* CuO (space group P42/m), temperature: 300, grain: 50: Boltzmann equation in r2SCAN+U (remark: without scattering by spins) average lattice thermal conductivity at 300 K from the Boltzmann transport equation with r2SCAN+U 24.47 W m⁻¹ K⁻¹, lowest directional κ_L at 300 K (r2SCAN+U, phonon BTE) 23.38 W m⁻¹ K⁻¹, lattice thermal conductivity anisotropy κ_max/κ_min at 300 K (r2SCAN+U, BTE) 1.07, average lattice thermal conductivity at 300 K for a grain size of 50 nm (r2SCAN+U) 10.0 W m⁻¹ K⁻¹; vs measured: CuO (C2/c): thermal conductivity 13.5 W/(m K) (298 K)
* ordered Ge0.125Si0.875C (space group Pmm2), carriers: holes: a thermal average over PBEsol's bands (fitted to HSE06's, with spin-orbit coupling) (remark: not converged) conductivity effective mass of holes from the HSE06 band structure 0.692 m_0
* Ir2Ta (space group I41/amd), spin-orbit: if heavy: the bands' velocities (r2SCAN, with PBEsol's spin-orbit correction) r2SCAN plasma frequency 3.05 eV
* RuCoSi2 (space group P21): r²SCAN bulk modulus B 221 GPa
* MoTiGdO6 (space group Pmc21): r2SCAN+U G 85 GPa, Young's modulus (Y) 219 GPa
* MgLi2Se2 (space group P3m1): r2SCAN+rVV10 calculated band gap 3.03 eV
* α-Zr5Si4, (102) face: r²SCAN E_vac − E_F 3.81 eV
* L21 AlTaRu2, (100) face: r²SCAN E_vac − E_F 3.48 eV
* WSi2 (space group P63/mmc): HSE06+D3 density 8.92 g/cm^3, ΔE vs. competing phases 527 meV per atom; vs measured: WSi2 (C11b, I4/mmm): density 9870 kg/m³
* Zn4PdNi3 (space group I4/mmm): r²SCAN formation energy per atom -0.30 eV/atom
* Sn2Cs2S3 (space group I213): r²SCAN density 3.47 g/cm^3, ΔE vs. competing phases 59 meV per atom, atomization energy per atom 3.32 eV/atom
* AuCuDy2Sr2Te3Se3 (space group P21/m): r2SCAN+rVV10 (remark: 4f moments left out) net spin moment 0.00 μ_B/atom
* MgK2GeO4 (space group Pca21): r2SCAN+rVV10 formation energy per atom -2.25 eV/atom
* zinc-blende BeS: time-dependent LDA main peak position of the TDDFT energy-loss function 21.6 eV
* In2GeS (space group I-42d), temperature: 300: r²SCAN LTC in the direction of easiest heat flow at 300 K from the phonon Boltzmann equation at the r2SCAN level 8.11 W m⁻¹ K⁻¹, mean κ_lat at 300 K with no phonon–isotope scattering (r2SCAN phonon BTE) 8.10 W m⁻¹ K⁻¹, Γ_4ph/Γ_total of heat-carrying phonons at 300 K (r2SCAN, BTE) 20.1 %, mean free path above which phonons carry half of the heat at 300 K (Boltzmann transport, r²SCAN) 115.8 nm, κ_ph,a (300 K, r2SCAN BTE) 8.11 W m⁻¹ K⁻¹, lattice thermal cond. κ_latt ∥ b (T = 300 K, r2SCAN, Boltzmann eq.) 8.11 W m⁻¹ K⁻¹
* Nb7Zr (space group R-3m): r²SCAN net spin moment 0.00 μ_B/atom
* Ti2Zr6Pb16Ba9O25Se2S14 (space group Fmm2): Meep, on r2SCAN with the gap of HSE06 wire-grid PER at 365 nm 42.9 dB, wire-grid polarizer transmittance at 365 nm 62 %
* RhPd2NiNaCs2Te6 (space group C2/m): r2SCAN+rVV10 formation energy per atom -0.68 eV/atom
* Zr3Ag (space group Pm-3m), (221) surface: r2SCAN+rVV10 E_vac − E_F 3.71 eV
* CrLaCaO4F3 (space group Cc): HSE Raman scattering efficiency of the strongest peak above 50 cm⁻¹ (HSE06) 45.9 10⁻⁹ per cm and steradian, total Raman scattering efficiency above 50 cm⁻¹ (HSE06, LO modes excluded) 515.3 10⁻⁹ per cm and steradian, integrated intensity of the strongest Raman mode normalized to the total spectral area, calculated with HSE06 9 %, HSE06 maximum zone-center phonon frequency without the non-analytical term correction 996 cm⁻¹
* AlCdSiAs3 (space group Cm): HSE calculated band gap 0.67 eV
* HfTaB2 (space group Amm2), spin-orbit: if heavy: the Boltzmann equation for a metal (r2SCAN, scaled by Ziman's formula, with PBEsol's spin-orbit correction) phonon-limited electrical resistivity at 77 K from the Ziman formula 1.30 μΩ cm
* Y8Pt8O27 (space group Cm): r²SCAN G 96 GPa, Young's modulus (Y) 248 GPa
* AlBe2CuTe4 (space group I-42m): a fit to the RPA's screening (on r2SCAN's bands) reciprocal screening length 1.20 Å⁻¹
* Sc4Mg4O3 (space group F-43m), (111) surface: r2SCAN+rVV10 γ_surf 0.79 J/m2
* Sn4CuNi3Hf4 (space group P-43m), spin-orbit: if heavy: the Boltzmann equation for a metal (r2SCAN, scaled by Ziman's formula, with PBEsol's spin-orbit correction) phonon contribution to the resistivity at 77 K from Ziman's formula with the r2SCAN functional and any spin-orbit coupling (SOC) correction 3.46 μΩ cm
* Mo6VN4 (space group C2/m): a learned potential, on a structure that the potential relaxed and DFT didn't mean atomic volume of the structure optimised with a machine-learned potential and not with DFT 11.28 Å^3/atom, MLIP formation energy (MLIP-relaxed structure, no DFT relaxation) -0.407 eV/atom, ΔE_MLIP vs. competing phases (MLIP-relaxed, not DFT-relaxed) 61 meV per atom
* CuNi4Co3Si16 (space group R-3m), (10-14) face, ISPIN = 1: r²SCAN γ_surf 1.49 J/m2
* Ga (space group Pnnm), (110) face: GGA-PBEsol E_vac − E_F 4.14 eV; vs measured: Ga (Cmce): work function 4.25 eV
* AgBS2 (space group I-42d), carriers: both: PBEsol, with the gap widened to HSE06's electronic part of the relative permittivity after widening the bandgap to that of HSE06 6.9, total (electronic + ionic) dielectric constant with the gap shifted to that of HSE06 9.1
* ThGa4SrN6 (space group Cm): GGA-PBEsol net spin moment 0.00 μ_B/atom
* 413 MAX phase Ti4AlN3, spin-orbit: if heavy: r²SCAN lowest principal value of ρ_e-ph at 300 K from r2SCAN with any correction for spin-orbit interaction 44.04 μΩ cm, ratio of worst-direction to best-direction resistivity in r2SCAN, after any SOC correction 1.03, phonon contribution to the resistivity at 77 K from Ziman's formula with the r2SCAN functional and any spin-orbit coupling (SOC) correction 2.59 μΩ cm, temperature coefficient of resistivity (TCR) due to electron-phonon scattering at 300 K 0.463 % per K, Drude momentum relaxation time of electrons at 300 K in r2SCAN, with any spin-orbit coupling correction included 39.7 fs, unscreened plasma frequency (r2SCAN, spin-orbit corrected where applicable) 1.66 eV